Computed values

a-InGaZnO4 (low density, 4.75 g/cc), In atom (bonded to 4 O at 2.06 to 2.09 Å), pristine structure from quench run 8 / r²SCAN with semicore states (remark: such values missed their lab check, which had only other elements; a learned potential made the glass) / C_Q (e²qQ/h) of ¹¹⁵In: 358 MHz